First-principles data

Within r²SCAN+rVV10, a free-standing (110) film of 2 cation layers cut from rutile (P42/mnm) SnO2 (bare) (remark: not checked against measurements) is found to have a mean bond length of O bound to 2 cations (at the surface) of 1.97 Å, a mean Bader charge of O bound to 2 cations (at the surface) of -1.20 e, a mean bond length of O bound to 3 cations (at the surface) of 2.09 Å and a mean Bader charge of O bound to 3 cations (at the surface) of -1.28 e.